Calculated properties

the reaction CH3C(CH)CHC(CH3)CH2O* + O* → CH3C(C)CHC(CH3)CH2O* + OH* on the Ru(10-11) surface was studied in r2SCAN+rVV10//rev-vdW-DF2 (remark: the same calculation in rev-vdW-DF2 missed its lab check), where its E_act vs. separately adsorbed reactants equals 1.48 eV. the reaction NH3* + F* → NH2* + HF* on Rh(211) was studied in rev-vdW-DF2 (remark: this method missed its lab check; a lower minimum lies just before the saddle), where its E_act vs. separately adsorbed reactants equals 0.71 eV. Al(CH3)3Cl(a) + MoO2Cl(a) → Al(CH3)2Cl(a) + MoO2(CH3)Cl(a) on a Mo(110) surface was studied in optB88-vdW//rev-vdW-DF2 (remark: the same calculation in rev-vdW-DF2 missed its lab check; a pose with a barely broken bond is lower; a lower minimum lies just before the saddle; only an estimate, as no saddle converged; further bonds break past the saddle), where its E_act vs. separately adsorbed reactants equals 0.52 eV. *TaF5 + *AlH2 → *TaF4 + *AlH2F on Al-terminated Al3Ta(110) was studied in optB88-vdW//rev-vdW-DF2 (remark: the same calculation in rev-vdW-DF2 missed its lab check), where its E_act vs. separately adsorbed reactants equals 0.07 eV.